Computed values

| crystal | symmetry | case | functional | remark | result |
|---|---|---|---|---|---|
| β-N4Si3 | - | S(N), isotropic average, 1 × 10²⁰ cm⁻³ defects of charge +1 at the N(2c) site on the C3 axis, excluding scattering by free carriers | HSE06 (partly with r2SCAN force constants) + T-matrix and Boltzmann transport | the same calculation in r2SCAN missed its lab check on dopants that give free carriers; the defect's scattering is probably a little low; this method makes the pure crystal's conductivity far too high; a defect's relative effect may be much too large | loss of lattice thermal conductivity (LTC) at 300 K 40 % |
| (0001)-oriented wurtzite-type AlN between W-terminated WN(0001) electrodes at zero bias | - | 8 cation layers thick, NiAs-type WN strained to match the film, abrupt interfaces, single domain | r2SCAN+rVV10 | not checked against measurements | minor principal strain imposed on the electrode to fit the film (positive in tension) -3.2 %; algebraically larger principal strain of the electrode made commensurate with the film (compression negative) -3.2 % |
| a-Al2O3 slab with 7.2 surface OH per nm² | - | reaction O-H* + Mo(PhEt)2 → O-Mo(PhEt)(PhEt·H)* (Mo(PhEt)2 = bis(ethylbenzene)molybdenum) at a full inhibitor layer of bis(dimethylamino)dimethylsilane (bound by SiMe2(NMe2)2 + H* → SiC4H12N* + C2H7N; 1.8 per nm²), 1.11 nm² surface unit cell | optB88-vdW//r2SCAN+rVV10 | not checked against measurements; a spectator ligand has slipped on or left its metal; an unconfirmed saddle; one patch of a glass that a learned potential made; the slab has a lower form | transition-state energy referenced to the reactants at infinite separation 2.08 eV; ΔETS, inhibited minus uninhibited surface, each at its best site 2.05 eV |
| HfO4Zr | #7 | Cu(Hf), spin-polarized, total moment 2 μB at charge state -1 and 1 μB at charge state -2 | HSE06 | - | total mass-weighted distortion ΔQ (-1/-2) 1.94 amu^½ Å; peak atomic displacement for the -1/-2 charge-state pair 0.23 Å |